AlVO₄ (aluminium orthovanadate) (Imma) | r²SCAN | formation enthalpy: -2.82 eV atom⁻¹
MgAlON (I4₁md) | r²SCANh | formation enthalpy: -2.09 eV atom⁻¹
Sr4Ti3TaO12 (Im-3m) | r²SCAN | formation enthalpy: -3.41 eV atom⁻¹
YNi₂CuZn₂ (Cmmm) | GGA-PBEsol | formation enthalpy: -0.37 eV atom⁻¹
HfB₂O₅ (P2₁/c) | r²SCAN | formation enthalpy: -3.04 eV atom⁻¹
Mg₂CuAgSb₂ (I4̄c2) | r²SCAN | formation enthalpy: -0.26 eV atom⁻¹
RhTe (rhodium monotelluride) (P4/nmm) | vdW-DF-cx | formation enthalpy: -0.22 eV atom⁻¹
monoclinic tungsten(IV) oxide | r²SCAN+U | formation enthalpy: -1.95 eV atom⁻¹; vs lab value: formation enthalpy -590.1 kJ/mol
NaBiSe₂ (P4₁2₁2) | r²SCAN+rVV10 | formation enthalpy: -0.83 eV atom⁻¹
Cr₂MoCN₂ (P6₃/mmc) | r²SCAN | formation enthalpy: -0.44 eV atom⁻¹
Sr2AgInAs2H2 (P-4m2) | r²SCAN | formation enthalpy: -0.69 eV atom⁻¹
K6MgBr8 (Fm-3m) | r²SCAN | formation enthalpy: -1.93 eV atom⁻¹